Simulation summary

formula; space group; system; functional; remark; result
the gas-phase reaction Hf(NEtMe)4 → Hf(NHMe)(NEtMe)3 + C2H4; -; -; PBE0-D3(BJ); -; "imaginary frequency of the transition state (absolute value) 1021 cm^-1; TS C-H bond distance (cleaving bond) 1.699 Å; TS N-C bond distance (cleaving bond) 1.538 Å; N-H distance of the forming bond at the TS 1.155 Å"
4H-SiC; P63mc; interstitial O, 4H polytype, charge -1, spin 1/2, about Cs symmetry, nucleus: C with 4 Si at 1.82 to 1.88 Å, 1.88 Å from the atom with the most spin; PBEsol on HSE06 geometries; "this charge is never the stable one; probably depends on the cell's size"; Voronoi atomic spin population ρ 0.027 electrons
gaseous RuI(CO)2; -; name: dicarbonyliodoruthenium; ωB97M-V//ωB97X-D3(BJ); -; "I 5p weight in the hole orbital created by vertical ionization 75 %; Ru 4d weight in the hole orbital created by vertical ionization 16 %; C 2p weight in the hole orbital created by vertical ionization 4 %; r_rms of the orbital vacated on vertical ionisation 2.0 Å"
F_O defect in a-In-Ga-O (In/Ga = 3/1); -; 3-fold O site, pre-defect distances 1.84/1.88 Å to Ga and 2.18 Å to In; HSE; "a learned potential made the glass; not checked against measurements; one site in one model; in a larger cell the conduction band may take its electrons"; (+/−) charge transition level below the CBM -0.86 eV
wurtzite Al0.75Sc0.25N with Ga on 16.7% of the cation sites; -; (0001) film at -2% biaxial strain, one quasi-random Al28Sc12Ga8N48 cell; r²SCAN; not checked against measurements; "lattice parameter a 3.167 Å; unit-cell edge c 5.156 Å"
reactant complex (RC) for the ligand-exchange reaction NbCl₅ + AlH(CH₃)₂ → NbHCl₄ + Al(CH₃)₂Cl in the gas phase; -; multiplicity: singlet; r²SCAN-D4//ωB97X-D3(BJ); not checked against measurements; H_rel (298 K, separated reactants as zero) -71.3 kJ/mol
diamond cubic Si; -; As-C pair (As(Si)–Cᵢ), charge +1, C1 symmetry, local vibrational mode: the highest of 2; r²SCAN; -; "harmonic vibrational frequency shift on substituting ¹³C for the defect's ¹²C -31.1 cm^-1; change in harmonic wavenumber when one silicon-28 atom 1.78 Å from the defect's carbon is replaced by silicon-30 -3.3 cm^-1"
protonolysis reaction WOF₄(g) + N₂H₄(g) → WO(NH₂NH)F₃(g) + HF(g); -; -; transition-state theory with Eckart tunneling on ωB97M-V//ωB97X-D3(BJ); this method missed its lab check on rates; "log10 P_rxn (per collision, T = 100 °C, high-pressure limit) -6.8; log10 P_rxn (per collision, T = 200 °C, high-pressure limit) -6.5; log10 P_rxn (per collision, T = 300 °C, high-pressure limit) -6.3; log10 P_rxn (per collision, T = 400 °C, high-pressure limit) -6.2"
RuAl; Pm3̄m; vacancy-assisted Ag migration, Al-substitutional, in a pair with V_Al, rich limits at Δμ_i = 0 or zero vacancy formation energy, whichever is reached first, without other compounds; r²SCAN; "this method missed its lab check; a structure wasn't relaxed in its final electronic state; a lower, disordered structure isn't counted; an upper bound; the vacancy wasn't relaxed in its final electronic state; diffusion in real samples may be far faster"; "Ru-rich activation energy for diffusion via equilibrium vacancies 5.30 eV; Al-rich activation energy for diffusion via equilibrium vacancies 6.73 eV"
rutile TiO2 with 1 N for O and 1 F for O in 8 formula units; -; lowest arrangement found, stress-free, space group Cm; HSE06 on r²SCAN+rVV10 geometries; not checked against measurements; calculated band-gap energy 3.20 eV
antipolar Pbca phase of Hf₀.₅Zr₀.₅O₂ with 12.5% of the cations replaced by La, another 6.25% by Ge and 3.12% of the O atoms removed for charge compensation; -; fully relaxed, single Hf₁₃Zr₁₃La₄Ge₂O₆₂ SQS; r²SCAN+rVV10; -; "average Bader charge per La atom 2.15 e; average Bader charge per Hf atom 2.72 e; average Bader charge per Zr atom 2.68 e; average Bader charge per Ge atom 2.50 e; average Bader charge per O atom -1.35 e"
the gas-phase oxidative addition RhCp + HI → RhHCpI; -; -; PBE0-D3(BJ)//ωB97X-D3(BJ); the same calculation in ωB97M-V missed its lab check on transition metals' reaction enthalpies; enthalpy of reaction at 298 K -227.6 kJ/mol
clean copper (111) surface; -; ordered monolayer of the thiol C6H6S (R-SH → RS* + ½ H2, R = phenyl); BEEF-vdW on rev-vdW-DF2 geometries; "not checked against measurements; without the metal adatoms that real thiolates bind; a small difference, which magnifies errors"; "incremental reaction energy per added molecule (3.64 → 4.55 nm⁻², negative if exothermic) -0.3 eV; incremental reaction energy per added molecule (4.55 → 5.21 nm⁻², negative if exothermic) 1.7 eV"
amorphous form of InGaZnO₄; -; "Ga atom (bonded to 4 O; 2.38 Å from the defect) at interstitial H (charge +1; as a hydroxyl; nearest metals Ga at 2.4 Å, Ga at 2.5 Å, In at 2.5 Å, In at 2.6 Å and Zn at 3.3 Å)"; r²SCAN; "such values missed their lab check; a learned potential made the glass"; "nuclear quadrupole coupling constant C_Q of ⁷¹Ga -11.2 MHz; quadrupolar asymmetry 0.81"
amorphous indium gallium zinc oxide with an atomic ratio of In:Ga:Zn = 1:3:6; -; Zn atom (bonded to 4 O at 1.93 to 2.08 Å), quenched sample no. 4, free of defects; r²SCAN with semicore states; "such values missed their lab check; a learned potential made the glass"; QCC C_Q for Zn-67 19.3 MHz
H2Se adsorbed on bare Rh(111); -; coverage 1.01 per nm², reacted: split into Se (on Rh) and 2 × H (on Rh), 2 Se-H bonds opened; RPBE; "the same calculation in r2SCAN+rVV10 missed its lab check; other products may be lower"; E_ads for reactive adsorption from the gas phase (negative if exothermic) -2.97 eV
TaSi2; P6222; Au migration by the vacancy mechanism, on Si's site, paired with a vacancy of Si, rich limits set by the pure elements or spontaneous vacancies, ignoring other compounds; RPBE on r²SCAN geometries; "the same calculation in r2SCAN missed its lab check; diffusion in real samples may be far faster"; "Ta-rich activation energy for diffusion via equilibrium vacancies 1.92 eV; Si-rich activation energy for diffusion via equilibrium vacancies 2.58 eV"
α-Ga₂O₃; -; N on the O site (N(O)); r²SCAN; -; "no. of unpaired e⁻ (charge +5) 0.0; no. of unpaired e⁻ (charge +1) 0.0; no. of unpaired e⁻ (charge 0) 1; no. of unpaired e⁻ (charge -1) 0.0"
pristine W(110); -; inhibitor layer of diethyl sulfide (bound by Et2S → C2H5S* + C2H5*), 1.48 nm² periodic slab model; r²SCAN+rVV10; this method missed its lab check on layers' densities and losses; number of molecules per unit area at saturation (until sites run out or further molecules gain over 2.0 eV less than the first) 2.7 molecules per nm²
(0001)-oriented wurtzite-phase ZnO, surface-hydroxylated to 5.6 bridging OH groups/nm²; -; "surface O atom (bonded to 2 H and Zn; donating 2 H bonds to O; 0.6 Å above the adsorbate-free surface's top heavy atom) beside reacted BCl3 (split into BCl (on O) and 2 × Cl (on Zn)), adsorption density 0.92 nm⁻²"; HSE06 ΔSCF on r²SCAN+rVV10 geometries; "its lab check passed, but had no case like this; the slab has an unscreened polarization field; the slab's own field lowers the top's lines by roughly 0.2 eV against the substrate's; other products may be lower"; "oxygen 1s ionisation energy referred to the adsorbate-free surface's vacuum level after calibration against a single measured line 536.11 eV; ΔBE(O 1s) vs. the substrate peak 2.99 eV"
LaAu; Cmcm; a < c < b; RPBE + Boltzmann transport with electron-phonon scattering; the same calculation in r2SCAN missed its lab check; "ρ_ph along the a axis at 295 K 26.8 μΩ-cm; electron-phonon resistivity at 295 K along [010] 28.0 μΩ-cm; phonon-limited electrical resistivity along c at 295 K 26.6 μΩ-cm; resistivity due to phonon scattering at T = 295 K (1/σ_avg, with σ averaged over directions) 27.1 μΩ-cm; electron mean free path λ at 295 K, from the ρλ product and the phonon-limited resistivity 6.16 nm"
gas-phase reaction BBr3 + H2S → BBr2(SH) + HBr; -; -; ωB97M(2)//PBE0-D3(BJ); "not checked against measurements; the barrier from the reactants' complex may be much higher"; enthalpy of activation, ΔH‡, at T = 298 K for a single step, with separated reactants as the zero of enthalpy 76.4 kJ/mol
amorphous indium gallium zinc oxide with an atomic ratio of In:Ga:Zn = 1:3:2; -; random O atom, no defects; r²SCAN with half a core hole; "such values missed their lab check; a learned potential made the glass"; "photon energy at which the O K-edge absorption cross-section rises to 0.25 Mb (mean of 32 sites, 1 eV broadening, calibrated on the experimental ZnO peak) 532.36 eV; lowest O K-edge XAS onset energy among 32 sites (at a cross section of 0.25 Mb, broadened by 1 eV, aligned to the experimental ZnO peak) 531.18 eV; O K-edge XAS leading-edge position at a cross section of 0.25 Mb, maximum over 32 absorbing sites, with 1 eV broadening and energies calibrated to the measured ZnO peak 533.35 eV; variability (1 SD) of the O K-edge absorption threshold across 32 sites 0.59 eV; mean O K-edge absorption threshold energy over the 8 sites coordinated to 2 Ga and 1 Zn (defined at 0.25 Mb, 1 eV broadening, energy axis calibrated on the measured ZnO peak) 532.71 eV; arithmetic mean of the oxygen K-edge onsets of the 6 sites whose bonding environment is 3 Ga (defined at 0.25 Mb, 1 eV spectral broadening, energy axis calibrated with the measured ZnO peak) 533.03 eV"
gaseous FeI(CO)3; -; name: tricarbonyliodoiron; r²SCAN-D4//ωB97X-D3(BJ); a ground state's spin is unsure; quartet-state electronic energy with respect to the doublet state 0.40 eV